TaCoGe [F-43m] was studied in r2SCAN, where its 11 component of the elastic stiffness tensor in Voigt notation equals 354 GPa, its 12 component of the elastic stiffness tensor in Voigt notation equals 132 GPa and its 44 component of the elastic stiffness tensor in Voigt notation equals 118 GPa.